Within optB88-vdW//rev-vdW-DF2, NH2NH adsorbed at Ru(0001) with 3.1 nm⁻² of pre-adsorbed Me-amd (1.59 nm² cell, Me-amd: N,N'-dimethylacetamidinate) (remark: the same calculation in rev-vdW-DF2 missed its lab check on clean surfaces) is found to have an E_f (vs. NH3(g), H2(g)) of 0.93 eV.